Calculated properties

Compound & Symmetry & System & Method & Net moment [μB per atom] \\
\hline
Al1 Co2 Ni1 & P4/mmm & at 12 GPa & hybrid DFT (HSE06) & 0.78 \\